{"compound": "Th5Pb4", "space_group": "P63/mcm", "method": "r2SCAN", "lattice parameter along the a axis [angstrom]": 9.828, "c lattice constant [angstrom]": 6.652}
{"compound": "trigonal Sr3NbTi2O9", "space_group": "P-3m1", "system": "neutral O vacancy (next to 2 Ti), 30-atom cell, from the pure elements", "method": "PBEsol", "formation energy E_f [eV]": 6.10}
{"compound": "hexagonal YPdAs(11-20)", "space_group": "P63mc", "system": "4.3 Å film", "method": "HSE06", "remark": "doubtful: this k-mesh is coarse for a metal", "E_vac − E_CBM [eV]": 3.37}
{"compound": "Ga5N2As2Sb", "space_group": "R3m", "system": "(11-20) surface, 7.4 Å film", "method": "HSE06", "remark": "doubtful: it includes the strain energy of another functional's geometry", "surface formation energy [J m⁻²]": -0.17}
{"compound": "orthorhombic ordered Cd0.5Zn0.5S0.75Se0.25", "space_group": "Fmm2", "method": "PET-OMat-S (machine-learned potential)", "E_form [eV/atom]": -0.70}
{"compound": "CaPb3", "space_group": "Pm-3m", "system": "neutral Ca-on-Pb antisite, 32-atom cell, Ca-rich", "method": "SCAN+rVV10", "remark": "doubtful: it includes the strain energy of another functional's geometry", "formation energy E_f [eV]": -1.22}
{"compound": "orthorhombic SrNi2Ga2(001)", "space_group": "Fddd", "system": "9.4 Å film", "method": "PBEsol", "density of states within about 0.2 eV of the Fermi energy [states/eV per atom]": 0.660}
{"compound": "monoclinic Pd4Au3Sn2(010)", "space_group": "C2/m", "system": "4.1 Å film", "method": "r2SCAN", "work function Φ [eV]": 4.81}
{"compound": "orthorhombic cadmium diarsenide (CdAs2)", "space_group": "Pna21", "system": "neutral As vacancy (site 2 of 2), 24-atom cell, Cd-rich", "method": "r2SCAN", "formation energy E_f [eV]": 1.90}
{"compound": "Mg2Al2S2Se3", "system": "neutral Al-on-Mg antisite in a sheet, 36-atom cell", "method": "GAM", "calculated largest energy gap near the Fermi level [eV]": 1.482, "calculated HOMO-LUMO gap [eV]": 0.000}
{"compound": "cubic CrMn2Si(110)", "space_group": "Fm-3m", "system": "9.8 Å film", "method": "r2SCAN", "remark": "doubtful", "density of states within about 0.2 eV of the Fermi energy [states/eV per atom]": 0.688, "near-E_F spin polarization [%]": -33.03, "maximum local spin moment [μB]": 2.962}
{"compound": "trigonal Ca2SnTe3(11-20)", "space_group": "P-3m1", "system": "6.7 Å film", "method": "HSE06", "E_vac − E_CBM [eV]": 3.55}
{"compound": "rhombohedral Sc3InS", "space_group": "R-3m", "system": "In-site Ge, 1 in 7", "method": "PET-OMAD-S (machine-learned potential)", "substitution energy E_sub [eV]": -0.35}
{"compound": "tetragonal TiNi9Sb2", "space_group": "P4/mmm", "system": "neutral Ni vacancy (site 4 of 4), 48-atom cell", "method": "HSE06", "density of states within about 0.4 eV of the Fermi energy [states/eV per atom]": 0.414}
{"compound": "triclinic Ta2W4PS9Se2", "space_group": "P1", "system": "close pair", "method": "r²SCAN+D3(BJ)", "lattice parameter along the a axis [angstrom]": 9.127, "cell length b [angstrom]": 9.193, "c lattice constant [angstrom]": 10.25, "minimum P–P separation [angstrom]": 2.297}
{"compound": "BaY2S3", "space_group": "P-3m1", "system": "(10-10) surface, 6.9 Å film", "method": "PBEsol", "density of states within about 0.2 eV of the Fermi energy [states/eV per atom]": 0.825}